Calculated properties

| Crystal | Space group | Case | Theory | Result |
|---|---|---|---|---|
| Ca₂NCl | P6₃/mmc | - | r2SCAN | minimum optical phonon frequency ω_min at the Γ point (imaginary modes negative) 66.93 cm-1; average lattice thermal conductivity at 300 K 7.479 W/mK; κL perpendicular to c at 300 K 9.234 W/mK; lattice contribution to the c-axis thermal conductivity at 300 K 3.970 W/mK; average κL at 300 K (isotopically pure) 7.803 W/mK |
| Ag₃Fr₂Cl₅ | C2/m | using the Fr₂Na₃Cl₅ cell parameters | PET-MAD-S 1.6 (machine-learned potential) | minimum optical phonon frequency ω_min at the Γ point (imaginary modes negative) -34.29 cm-1 |